Calculated properties

When N-site C (4-fold site) in LaZrTaN$_{3}$ in P2$_{1}$/m (1 in 12) is calculated with SevenNet-l3i5 (machine-learned potential), the substitution energy E$_{sub}$ is 1.78 eV.

We ran PET-OMat-S (machine-learned potential) on Se-site Te in CsCo$_{2}$Se$_{2}$ in I4/mmm (1 in 10) and found that its substitution energy E$_{sub}$ is 0.53 eV.

When Pb-site Al in Sc$_{3}$BPb in R-3m (1 in 7) is calculated with DFT-r2SCAN, the substitution energy E$_{sub}$ is 1.14 eV.

When Pb substituting for V (7-fold site) in V5Se4 in I4/m (1 in 15) is calculated with DFT-PBEsol, the substitution energy E$_{sub}$ is 4.51 eV.